Computed values

We ran r²SCAN+rVV10 on Tl₅Se₂I [I4/mcm, tetragonal] (remark: without LO-TO splitting) and found that its highest zone-center phonon is 126 cm-1. We ran HSE06 + SOC on electrons in the conduction band of CdCN₃H₆Br₃ [C2/c, monoclinic] and found that its Seebeck coefficient at 900 K (doping 1e+18 per cm³) is -539 μV/K, its Seebeck coefficient at 900 K (doping 1e+19 per cm³) is -342 μV/K and its Seebeck coefficient at 900 K (doping 1e+20 per cm³) is -160 μV/K.